Calculated properties

* the gas-phase dissociative ionization e⁻ + GeF3I → GeF3 + I⁺ + 2 e⁻: ωB97M-V//ωB97X-D3(BJ) (remark: not checked against measurements) thermochemical threshold energy at 0 K 12.95 eV
* gas-phase dissociative electron attachment e⁻ + SiCl(NHMe) → Si(NHMe) + Cl⁻: B2GP-PLYP-D3(BJ)//ωB97X-D3(BJ) (remark: not checked against measurements) thermochemical threshold energy at 0 K 0.95 eV
* F⁻ production by DEA to gas-phase IF5 with IF4 as the neutral fragment: PBE0-D3(BJ)//ωB97X-D3(BJ) (remark: not checked against measurements) thermochemical threshold energy at 0 K 0.38 eV
* H-atom loss on electron ionization of gaseous RuH2 (products: RuH⁺ + H + 2 e⁻): r²SCAN-D4//ωB97X-D3(BJ) (remark: not checked against measurements; a ground state's spin is unsure) thermochemical threshold energy at 0 K 10.98 eV
* gas-phase dissociative electron attachment e⁻ + Ta(iPr)F4 → Ta(iPr)F3 + F⁻: PBE0-D3(BJ)//ωB97X-D3(BJ) (remark: not checked against measurements) thermochemical threshold energy at 0 K 2.71 eV
* Cl-atom loss on electron ionization of gaseous InCl3(CO) (products: InCl2(CO)⁺ + Cl + 2 e⁻): CCSD(T)//ωB97X-D3(BJ) (remark: not checked against measurements) thermochemical threshold energy at 0 K 11.46 eV
* gas-phase dissociative ionization e⁻ + InHEt2 → InEt2⁺ + H + 2 e⁻: PBE0-D3(BJ)//ωB97X-D3(BJ) (remark: not checked against measurements) thermochemical threshold energy at 0 K 8.49 eV
* the gas-phase ion-pair formation e⁻ + PHMe → PH⁻ + CH3⁺ + e⁻: PBE0-D3(BJ)//ωB97X-D3(BJ) (remark: not checked against measurements) thermochemical threshold energy at 0 K 11.90 eV
* gas-phase ion-pair formation e⁻ + SiF2(OMe) → SiF(OMe)⁺ + F⁻ + e⁻: r²SCAN-D4//ωB97X-D3(BJ) (remark: not checked against measurements) thermochemical threshold energy at 0 K 10.68 eV
* gas-phase ion-pair formation e⁻ + Ge(allyl)Me3 → Ge(allyl)Me2⁺ + CH3⁻ + e⁻: PBE0-D3(BJ)//ωB97X-D3(BJ) (remark: not checked against measurements) thermochemical threshold energy at 0 K 9.41 eV
* gas-phase dissociative ionization e⁻ + ZnMe(SH) → Zn(SH)⁺ + CH3 + 2 e⁻: CCSD(T)//ωB97X-D3(BJ) (remark: not checked against measurements) thermochemical threshold energy at 0 K 11.34 eV
* gas-phase dissociative electron attachment e⁻ + AsH(iPr) → AsH⁻ + iPr: CCSD(T)//ωB97X-D3(BJ) (remark: not checked against measurements) thermochemical threshold energy at 0 K 1.24 eV
* the gas-phase dissociative ionization e⁻ + RhMe(CO)4 → Rh(CO)4 + CH3⁺ + 2 e⁻: PBE0-D3(BJ)//ωB97X-D3(BJ) (remark: not checked against measurements) thermochemical threshold energy at 0 K 11.90 eV
* the gas-phase dissociative ionization e⁻ + Si(NMe2)3(OH) → Si(NMe2)2(OH) + NMe2⁺ + 2 e⁻: PBE0-D3(BJ)//ωB97X-D3(BJ) (remark: not checked against measurements; a ground state's spin is unsure; the ion is taken intact, though it has a lower isomer) thermochemical threshold energy at 0 K 12.72 eV
* NO2 + O⁺ + 2e⁻ channel in the electron ionization of gas-phase NO3, parent molecule: the neutral radical of the nitrato ligand: ωB97M-V//ωB97X-D3(BJ) (remark: not checked against measurements; unsure, as CCSD(T) disagrees) thermochemical threshold energy at 0 K 15.84 eV
* the gas-phase dissociative ionization e⁻ + BO2 → BO + O⁺ + 2 e⁻: B2GP-PLYP-D3(BJ)//ωB97X-D3(BJ) (remark: not checked against measurements) thermochemical threshold energy at 0 K 19.05 eV
* gas-phase dissociative attachment (e + GeCl3(OH) → OH⁻ + GeCl3): PBE0-D3(BJ)//ωB97X-D3(BJ) (remark: not checked against measurements) thermochemical threshold energy at 0 K 2.39 eV
* gas-phase dissociative electron attachment e⁻ + SnCpMe3 → SnMe3 + Cp⁻: ωB97M-V//ωB97X-D3(BJ) (remark: not checked against measurements) thermochemical threshold energy at 0 K 0.66 eV
* the gas-phase dissociative electron attachment e⁻ + ZnEt(NH2) → Zn(NH2) + C2H5⁻: CCSD(T)//ωB97X-D3(BJ) (remark: not checked against measurements) thermochemical threshold energy at 0 K 3.36 eV
* F-atom loss on electron ionization of gaseous GaHF2 (products: GaHF⁺ + F + 2 e⁻): PBE0-D3(BJ)//ωB97X-D3(BJ) (remark: not checked against measurements) thermochemical threshold energy at 0 K 13.26 eV
* the gas-phase dissociative ionization e⁻ + LaFCl2 → LaCl2 + F⁺ + 2 e⁻: ωB97M-V//ωB97X-D3(BJ) (remark: not checked against measurements) thermochemical threshold energy at 0 K 24.31 eV
* the gas-phase dissociative ionization e⁻ + TeMe(NHMe) → TeMe⁺ + NHMe + 2 e⁻: ωB97M-V//ωB97X-D3(BJ) (remark: not checked against measurements) thermochemical threshold energy at 0 K 10.26 eV
* gas-phase DEA reaction TiF2 + e⁻ → TiF⁻ + F: PBE0-D3(BJ)//ωB97X-D3(BJ) (remark: not checked against measurements) thermochemical threshold energy at 0 K 5.45 eV
* electron-induced dipolar dissociation of gaseous IrBr3 into Br⁻ and IrBr2⁺: CCSD(T)//ωB97X-D3(BJ) (remark: not checked against measurements; a ground state's spin is unsure) thermochemical threshold energy at 0 K 8.41 eV
* gas-phase dissociative electron attachment e⁻ + GaCl(OiPr) → Ga(OiPr) + Cl⁻: B2GP-PLYP-D3(BJ)//ωB97X-D3(BJ) (remark: not checked against measurements) thermochemical threshold energy at 0 K -1.37 eV
* gas-phase ion-pair production with cation rearrangement (e⁻ + Si2HCl5 → SiCl3SiHCl⁺ + Cl⁻ + e⁻), parent molecule: pentachlorodisilane: r²SCAN-D4//ωB97X-D3(BJ) (remark: not checked against measurements) thermochemical threshold energy at 0 K 8.50 eV
* the gas-phase dissociative ionization e⁻ + Co(CO)(NO)(CNMe) → Co(NO)(CNMe) + CO⁺ + 2 e⁻, CNMe: methyl isocyanide: ωB97M-V//ωB97X-D3(BJ) (remark: not checked against measurements; spin-contaminated) thermochemical threshold energy at 0 K 15.42 eV
* gas-phase dissociative ionization e⁻ + WO2H(OiPr) → WO2H⁺ + OiPr + 2 e⁻: B2GP-PLYP-D3(BJ)//ωB97X-D3(BJ) (remark: not checked against measurements) thermochemical threshold energy at 0 K 14.08 eV
* gas-phase DEA pathway of GeH2(OH) with GeH2⁻ as the ionic fragment and OH as the neutral fragment: PBE0-D3(BJ)//ωB97X-D3(BJ) (remark: not checked against measurements) thermochemical threshold energy at 0 K 2.00 eV
* gas-phase dissociative ionization e⁻ + BH3(NHMe2) → BH3⁺ + HNMe2 + 2 e⁻: B2GP-PLYP-D3(BJ)//ωB97X-D3(BJ) (remark: not checked against measurements) thermochemical threshold energy at 0 K 13.30 eV
* process e⁻ + Fe(CO) → Fe⁻ + CO (DEA, gas phase): CCSD(T)//ωB97X-D3(BJ) (remark: not checked against measurements; a ground state's spin is unsure; the neutral has a lower form) thermochemical threshold energy at 0 K 0.15 eV
* H2O⁺ + SiH2 + 2e⁻ fragmentation channel of gas-phase SiH2(OH2) under electron impact: r²SCAN-D4//ωB97X-D3(BJ) (remark: not checked against measurements) thermochemical threshold energy at 0 K 13.04 eV